With r²SCAN+D3(BJ), we obtain for a freestanding sheet of Mg<sub>3</sub>ICl<sub>5</sub> in P31m, #157 (1L nanosheet) an average nearest-neighbor distance ⟨d<sub>NN</sub>⟩ of 2.539 angstrom, a vertical height h between the lowest and highest atoms of 3.211 angstrom and a unit-cell edge length a of 6.400 angstrom.